First-principles data

Formula; Symmetry; Method; Result
TiNiSi-type AlHoPd; -; r²SCAN; bulk modulus 107 GPa
B₂H₂In₂Na₂O₁₈P₄; P2₁/c, No. 14; r²SCAN; "field gradient Vzz (B) -0.27 ×10²¹ V/m²; field gradient's asymmetry (B) 0.81; quadrupole coupling size (B) 0.264 MHz; highest NQR line (B) 0.146 MHz"
PbTeF6; P21/c; r²SCAN; "gap slope with pressure -8.0 meV/GPa; calculated gap slope with log volume 0.19 eV; calculated least direct gap slope with log volume 0.03 eV; hydrostatic bulk modulus 23.8 GPa"
Ag₄Si₄Y₃; Immm, No. 71; r²SCAN; "colour CIELAB (L*) 74; colour CIELAB (a*) 1; colour CIELAB (b*) -1; colour CIELAB (C*) 1"